First-principles data

monoclinic Hf0.5Zr0.5O2, space group P21/c, with Y on 3.12% and P on 3.12% of cation sites, 0 GPa, Hf15Zr15YPO64 quasirandom supercell, single configuration; GGA-PBEsol; orientationally averaged static dielectric constant, clamped cell 19.5; lowest principal clamped static permittivity ε^S 16.5; second-largest principal static permittivity at constant strain 20.4; largest principal static dielectric constant at fixed strain 21.8
rock-salt lead(II) selenide (space group Fm-3m, #225), substitutional Br impurity at the Se site (Br_Se); r2SCAN+rVV10 with HSE06 band edges (remark: a further charge may be stable; this method missed its lab check); highest stable charge q 1 e; lowest stable charge state 0.00 e
amorphous In-Zn oxide (In:Zn = 1:5), O atom (neighbours Zn at 1.98 Å (which has 4 O), Zn at 2.00 Å (4 O), In at 2.08 Å (5 O), In at 2.29 Å (6 O)), defect-free, quenched sample 5, 1 eV broadening, energy scale calibrated to ZnO's measured peak; LAK with a full core hole on r2SCAN geometries (remark: such values missed their lab check; a learned potential made the glass); oxygen K-edge XAS onset (0.25 Mb cross-section threshold) 531.69 eV; O K-edge absorption centroid position in the 528–548 eV window 538.36 eV; O K-edge XANES peak energy (peak 1 of 2) 533.7 eV; O K-edge absorption peak energy (2nd of 2 peaks) 537.1 eV
amorphous oxide with a metal composition of In:Ga:Zn = 3:1:1, Zn atom (bonded to 4 O; 2.69 Å from the defect) at interstitial H (charge -1; as a hydroxyl; nearest metals Zn at 2.4 Å, Zn at 2.7 Å, In at 2.7 Å, In at 2.9 Å and In at 2.9 Å); r2SCAN meta-GGA (remark: such values missed their lab check; a learned potential made the glass; metals trap two of the electrons, and in HSE06 such forms are almost never as stable as charge +1; includes a lasting rearrangement of the glass); ⁶⁷Zn quadrupolar coupling constant C_Q -15.1 MHz; asymmetry parameter η of the electric field gradient tensor 0.17
Te-doped AlAs (F-43m, 6.8×10²⁰ cm⁻³, 3.12% of As sites substituted), periodic neutral impurities, r2SCAN lattice of the undoped host, spin-orbit coupling neglected; HSE06 on r2SCAN geometries (remark: not checked against measurements); number of free electrons per dopant atom 1; calculated bandgap of the undoped material 2.086 eV
amorphous Ga-Zn mixed oxide with a molar Ga-to-Zn ratio of 1:2, Ga atom (bonded to 4 O; 2.59 Å from the defect) at interstitial H (charge +1; as a hydroxyl; nearest metals Zn at 2.3 Å, Zn at 2.4 Å, Ga at 2.6 Å, Zn at 2.7 Å and Zn at 3.1 Å); r2SCAN meta-GGA (remark: such values missed their lab check; a learned potential made the glass; includes a lasting rearrangement of the glass; the sign means little, as η is near 1); gallium-71 quadrupolar coupling C_Q -18.1 MHz; asymmetry parameter η of the electric field gradient tensor 0.92
alpha-aluminum oxide, Cl–C complex (Cl_O–C_O), charge 0, spin 1/2, about C1 symmetry, nucleus: Cl with 4 Al at 2.15 to 2.28 Å, part of the defect, 2.62 Å from the atom with the most spin; HSE06 hybrid DFT (remark: the isotropic part lacks core polarization; in a test radical the isotropic part was over 25% off the all-electron value); ³⁵Cl principal hyperfine coupling constant of smallest magnitude 51.9 MHz; ³⁵Cl principal hyperfine coupling constant of intermediate magnitude 52.2 MHz; ³⁵Cl principal hyperfine coupling constant of largest magnitude 73.4 MHz
H-capped 4H-SiC(000-1) with 9.2 H per nm² swapped for Br (one H on every top C before exchange), surface unit cell of 0.98 nm²; r2SCAN+rVV10 (remark: a rebuilt layer, which a real surface needn't reach; from a provisional projection; on the hexagonally stacked one of this polytype's two terraces); average Si-C back-bond ICOHP before surface modification (bonds that stay intact, surface Si that receives 1 added Br) -7.27 eV; mean ICOHP of remaining silicon–carbon back bonds after the modification at surface Si attached to 1 added Br -7.01 eV